Sn2TiBa3O9 (space group No. 164) was studied in DFT (PBEsol) (remark: without LO-TO splitting), where its highest zone-center phonon frequency equals 740 cm⁻¹.
Within DFT (PBEsol), PdPt4Cr (space group No. 47) is found to have a density of states within about 0.4 eV of the Fermi level of 1.234 states/eV per atom, a spin polarisation near the Fermi level of 18.06 %, a highest zone-centre vibration of the computed cell of 229.1 cm⁻¹ and a largest spin moment on one atom of 1.397 μB.
Within MACE-MPA-0 (machine-learned potential), ZnZrTi2 (space group No. 99) is found to have a formation energy of -0.1 eV per atom.
MgNaAs (space group No. 216) (in the unit cell of NaMgSb) was studied in DFT-LDA, where its calculated smallest direct gap equals 0.237 eV.
Within r²SCAN+rVV10, BSF (space group No. 156) is found to have a calculated band gap of 4.2 eV.
hexagonal HfB2 was studied in DFT (PBEsol) (remark: doubtful: two programs disagree under PBEsol), where its resistivity from phonons at 300 K (in the basal plane) equals 4.427 μΩ cm, its resistivity from phonons at 300 K (along c) equals 5.504 μΩ cm and its electron-phonon coupling constant λ equals 0.122. Measurements on HfB2 (P6/mmm) find a resistivity of 10 μΩ cm.
Within EV93, CaMgO2 (space group No. 166) (-2.4% (0001) biaxial strain, out-of-plane dimension fixed) is found to have a mean electronic relative permittivity of 3.480, a long-wavelength refractive index (mean over directions) of 1.865 and a birefringence (extraordinary less ordinary index) of 0.011.
Within PBEsol+DMFT, orthorhombic VInO4 (shear strain of +2.25% between the [010] and [001] directions) is found to have a calculated band gap of 4.0 eV.
ordered Na1.75Li0.25O (space group No. 44) was studied in r2SCAN meta-GGA, where its highest zone-centre vibration of the computed cell equals 435.0 cm⁻¹ and its energy of mixing from Li2O and Na2O in the P42/mnm structure equals 24.97 meV/atom.
SnInCu (space group No. 166) was studied in WC, where its density of states within about 0.2 eV of the Fermi level equals 0.387 states/eV per atom.
Within HSE06 hybrid DFT, Hf3TiRh2 (space group P4mm) (remark: without LO-TO splitting) is found to have a highest zone-center phonon frequency of 271 cm⁻¹.
Within SevenNet-l3i5 (machine-learned potential), NiFeRh4La2B2 (space group No. 139) is found to have a bulk modulus of 139 GPa.